Simulation summary

With RPBE//r²SCAN+rVV10, we obtain for the reaction Al* + SnCl4(g) → [1 Sn in Al's place, with 1 Cl adsorbed]* + AlCl3(g) at a top Al atom (originally bonded to 3 O) on bare alpha-Al2O3(0001) (surface area of 1.37 nm² per cell) (remark: not checked against measurements) a reaction energy for the conversion step of 0.79 eV.